Simulation summary

We ran r2SCAN+rVV10 on the (11-22) face of Cd2CoBr6 (P-31m) and found that its surface energy is 0.28 J/m².
We ran DFT-PBEsol on the (201) surface of B20 CoSi (P213) (no spin) and found that its surface energy is 2.39 J/m².